crystal; symmetry; case; method; result
HgTl2Cl2; I4/mmm; -; OFR2; formation enthalpy -0.7 eV/atom
MgNb2Ni3; P4/mmm; fixed MgNb2Ir3 cell; DFT-HSE06; calculated band gap 0.0 eV
SrCaAuSb; F-43m; on the lattice of SrCaAuBi; DFT-HSE06; calculated minimum direct energy gap 0.673 eV
BiSbIn2O6; Pmn2_1; -; DFT-r2SCAN; "Γ-point frequency of the computational cell's topmost phonon branch 570.6 1/cm; energy of mixing ΔE_mix (reference states: BiInO3 and SbInO3, both in space group Pnma) 7.864 meV/atom"
RuPt2RhAl2; P-4m2; -; optB86b-vdW; formation enthalpy -0.1 eV/atom
weberite-type La3TaO7; -; +0.5% [100] uniaxial strain; DFT-PBEsol; "lowest zone-centre optic mode frequency (negative when imaginary) -30.70 1/cm; mean clamped-ion dielectric constant 4.920; long-wavelength refractive index n_∞ averaged over polarisation directions 2.218"
Na2TlSbSe4; I-42m; -; DFT-PBEsol; formation enthalpy -0.5 eV/atom
Na5F4Br; I4/m; -; optB86b-vdW; calculated band gap 5.1 eV